Simulation summary

SrCaBi4O8 (Cm), +1.2% biaxial strain in the (100) plane by r2SCAN+D3(BJ) -> calculated band gap 3.05 eV
CaRu3B2 (No. 191) by SCAN -> calculated band gap 0.00 eV
K2SnMg2Te4 (No. 12) by MS1 -> calculated band gap 1.21 eV
Ag2ZnSiTe4 (No. 82) by B1WC -> calculated band gap 1.59 eV
chalcopyrite copper gallium disulfide, under biaxial strain of -0.75% in the (001) plane by evGW0@PBEsol -> calculated band gap 1.92 eV [experiment: unstrained CuGaS2 (chalcopyrite, I-42d): band gap 2.4 eV (300 K)]
magnesium selenide (No. 8) by r2SCAN+D3(BJ) -> calculated band gap 3.42 eV [experiment: MgSe (zinc blende, F-43m): band gap 4.05 eV (300 K)]
magnesium orthovanadate (No. 64), +1% biaxial strain parallel to (001), zero out-of-plane strain by HSE -> calculated band gap 5.06 eV [experiment: unstrained Mg3V2O8 (Cmce): optical gap 3.85 eV (fundamental absorption boundary, optical absorption)]
wurtzite zinc(II) sulfide (No. 186), ε = +2.4% along [11-20], all other strain components zero by GLLB-SC -> calculated band gap 3.56 eV [experiment: unstrained ZnS (2H, P63mc): band gap 3.91 eV (2 K, gap at Gamma)]
tetragonal SrC2 (I4/mmm), -1.5% biaxial strain in the (001) plane by SCAN0 -> calculated band gap 3.80 eV
In3Ga2P3As2 (No. 44) by HSE -> calculated band gap 1.17 eV
B3As2Sb (No. 119), under biaxial strain of +1% in the (001) plane by evGW0@r2SCAN -> calculated band gap 1.43 eV
SrCaS2O8 (No. 148) by RS-DDH -> calculated band gap 10.08 eV